DFT results

1. Ba-Pt-Ag-Zn compound Ba2Pt4AgZn3 in P-4m2: r2SCAN per-atom electron population of the occupied Zn(3d) states 10, occupied Zn 3d band center relative to the Fermi level -7.07 eV
2. radium yttrium uranium oxide (Ra2YUO6) in I4/m: r²SCAN+U per-atom electron population of the occupied Y(4d) states 1.3, centre of gravity of the occupied Y 4d states with respect to the top of the valence band -3.41 eV, per-atom electron population of the occupied U(6d) states 1.8, centre of gravity of the occupied U 6d states with respect to the top of the valence band -3.79 eV, per-atom electron population of the occupied U(5f) states 2.6, centre of gravity of the occupied U 5f states with respect to the top of the valence band -1.60 eV
3. C6H7ClO4S in P2_12_12_1: r²SCAN+rVV10 per-atom electron population of the occupied C(2p) states 2.8, centre of gravity of the occupied C 2p states with respect to the top of the valence band -4.94 eV, per-atom electron population of the occupied H(1s) states 0.7, centre of gravity of the occupied H 1s states with respect to the top of the valence band -5.09 eV, per-atom electron population of the occupied O(2p) states 4.6, centre of gravity of the occupied O 2p states with respect to the top of the valence band -4.22 eV
4. Ba8Bi4H2O in I4/mmm: r²SCAN+rVV10 per-atom electron population of the occupied O(2p) states 5.3, centre of gravity of the occupied O 2p states with respect to the top of the valence band -2.88 eV, per-atom electron population of the occupied H(1s) states 1.6, centre of gravity of the occupied H 1s states with respect to the top of the valence band -3.48 eV
5. CsRbPtF6 in P-31c: r2SCAN per-atom electron population of the occupied Cs(5p) states 6.0, centre of gravity of the occupied Cs 5p states with respect to the top of the valence band -5.98 eV, per-atom electron population of the occupied Rb(4p) states 6.0, centre of gravity of the occupied Rb 4p states with respect to the top of the valence band -8.53 eV, per-atom electron population of the occupied Pt(5d) states 7.4, centre of gravity of the occupied Pt 5d states with respect to the top of the valence band -2.97 eV
6. rhombohedral Ba2BiSbO6: r2SCAN per-atom electron population of the occupied Sb(5s) states 0.7, centre of gravity of the occupied Sb 5s states with respect to the top of the valence band -8.32 eV, per-atom electron population of the occupied Sb(5p) states 1.1, centre of gravity of the occupied Sb 5p states with respect to the top of the valence band -5.00 eV, per-atom electron population of the occupied O(2p) states 5.2, centre of gravity of the occupied O 2p states with respect to the top of the valence band -2.71 eV
7. Ba2Sb2O5 in Pnma: r2SCAN per-atom electron population of the occupied Ba(5p) states 5.9, centre of gravity of the occupied Ba 5p states with respect to the top of the valence band -10.87 eV, per-atom electron population of the occupied Sb(5s) states 1.4, centre of gravity of the occupied Sb 5s states with respect to the top of the valence band -6.10 eV, per-atom electron population of the occupied Sb(5p) states 1.7, centre of gravity of the occupied Sb 5p states with respect to the top of the valence band -3.09 eV
8. Na2VAs2 in Ibam: r2SCAN per-atom electron population of the occupied V(3d) states 3.8, centre of gravity of the occupied V 3d states with respect to the top of the valence band -1.62 eV, per-atom electron population of the occupied As(4s) states 1.7, centre of gravity of the occupied As 4s states with respect to the top of the valence band -10.12 eV, per-atom electron population of the occupied As(4p) states 4.1, centre of gravity of the occupied As 4p states with respect to the top of the valence band -1.99 eV
9. K2Cu2GeS4 in P2/c: r2SCAN per-atom electron population of the occupied Ge(4p) states 2.2, per-atom electron population of the occupied S(3p) states 4.9, centre of gravity of the occupied S 3p states with respect to the top of the valence band -3.38 eV
10. TiCoRhGe in F-43m: r2SCAN per-atom electron population of the occupied Ti(3d) states 2.9, occupied Ti 3d band center relative to the Fermi level -2.86 eV, per-atom electron population of the occupied Co(3d) states 7.8, occupied Co 3d band center relative to the Fermi level -2.71 eV, per-atom electron population of the occupied Rh(4d) states 8.3, occupied Rh 4d band center relative to the Fermi level -3.76 eV
11. strontium lead bromide (SrPb5Br12) in C2/m: r²SCAN+rVV10 per-atom electron population of the occupied Pb(6s) states 2.0, centre of gravity of the occupied Pb 6s states with respect to the top of the valence band -6.34 eV, per-atom electron population of the occupied Pb(6p) states 1.4, per-atom electron population of the occupied Br(4p) states 5.4, centre of gravity of the occupied Br 4p states with respect to the top of the valence band -1.60 eV
12. KTlSiTe2S in C2/m: r²SCAN+rVV10 per-atom electron population of the occupied K(3p) states 6.0, centre of gravity of the occupied K 3p states with respect to the top of the valence band -13.97 eV, per-atom electron population of the occupied Tl(6s) states 1.9, centre of gravity of the occupied Tl 6s states with respect to the top of the valence band -4.61 eV, per-atom electron population of the occupied Tl(6p) states 1.1, per-atom electron population of the occupied Si(3p) states 2.3
13. gadolinium iron boride (GdFeB4) in Pbam: r2SCAN per-atom electron population of the occupied Gd(5d) states 2.1, occupied Gd 5d band center relative to the Fermi level -4.22 eV, per-atom electron population of the occupied Gd(4f) states 7.1, occupied Gd 4f band center relative to the Fermi level -4.35 eV, per-atom electron population of the occupied Fe(3d) states 6.7, occupied Fe 3d band center relative to the Fermi level -2.48 eV
14. Ca2Cu2Si3 in Cmcm: r2SCAN per-atom electron population of the occupied Cu(3d) states 9.7, occupied Cu 3d band center relative to the Fermi level -3.19 eV, per-atom electron population of the occupied Si(3p) states 3.5, occupied Si 3p band center relative to the Fermi level -2.85 eV
15. Ta2Si in I4/mcm: r2SCAN per-atom electron population of the occupied Ta(5d) states 4.1, occupied Ta 5d band center relative to the Fermi level -2.61 eV, per-atom electron population of the occupied Si(3p) states 2.9, occupied Si 3p band center relative to the Fermi level -4.57 eV
16. Ba-Sr-Mg compound Ba6Sr2Mg in C2/m: r2SCAN per-atom electron population of the occupied Ba(5p) states 6.0, occupied Ba 5p band center relative to the Fermi level -14.73 eV
17. Sr2AgGeSi2 in Fmmm: r2SCAN per-atom electron population of the occupied Ag(4d) states 9.8, occupied Ag 4d band center relative to the Fermi level -5.60 eV, per-atom electron population of the occupied Ge(4s) states 1.5, occupied Ge 4s band center relative to the Fermi level -8.98 eV, per-atom electron population of the occupied Ge(4p) states 3.5, occupied Ge 4p band center relative to the Fermi level -2.82 eV
18. Mg(NO3)2 in Pca2_1: r2SCAN per-atom electron population of the occupied N(2p) states 1.8, centre of gravity of the occupied N 2p states with respect to the top of the valence band -7.52 eV, per-atom electron population of the occupied O(2p) states 4.6, centre of gravity of the occupied O 2p states with respect to the top of the valence band -2.96 eV
19. francium tin arsenide (FrSnAs) in P6_3mc: r²SCAN+rVV10 per-atom electron population of the occupied Sn(5s) states 1.6, centre of gravity of the occupied Sn 5s states with respect to the top of the valence band -6.74 eV, per-atom electron population of the occupied Sn(5p) states 2.4, centre of gravity of the occupied Sn 5p states with respect to the top of the valence band -2.88 eV, per-atom electron population of the occupied As(4s) states 1.7, centre of gravity of the occupied As 4s states with respect to the top of the valence band -10.73 eV
20. Hf-Ta-Ga compound HfTa2Ga in Cmcm: r2SCAN per-atom electron population of the occupied Hf(5d) states 2.9, occupied Hf 5d band center relative to the Fermi level -1.71 eV, per-atom electron population of the occupied Ta(5d) states 4.0, occupied Ta 5d band center relative to the Fermi level -1.95 eV, per-atom electron population of the occupied Ga(4s) states 1.1, occupied Ga 4s band center relative to the Fermi level -6.82 eV
21. ordered Mg0.2Hg0.8S in I-4m2: r²SCAN+rVV10 per-atom electron population of the occupied Hg(5d) states 10, centre of gravity of the occupied Hg 5d states with respect to the top of the valence band -6.39 eV, per-atom electron population of the occupied S(3p) states 5.1, centre of gravity of the occupied S 3p states with respect to the top of the valence band -2.57 eV
22. Sc-Co-Ir-Sn compound Sc3CoIr2Sn3 in P-62m: r2SCAN per-atom electron population of the occupied Sc(3d) states 1.9, occupied Sc 3d band center relative to the Fermi level -2.22 eV, per-atom electron population of the occupied Co(3d) states 8.0, occupied Co 3d band center relative to the Fermi level -1.79 eV, per-atom electron population of the occupied Ir(5d) states 8.1, occupied Ir 5d band center relative to the Fermi level -2.56 eV
23. Mg-Rh-Au-In compound Mg5RhAu2In2 in P4/mbm: r2SCAN per-atom electron population of the occupied In(5p) states 2.7, occupied In 5p band center relative to the Fermi level -2.90 eV
24. potassium lanthanum yttrium selenide (K3LaY2Se6) in C2/m: r²SCAN+rVV10 per-atom electron population of the occupied Se(4p) states 4.9, centre of gravity of the occupied Se 4p states with respect to the top of the valence band -1.36 eV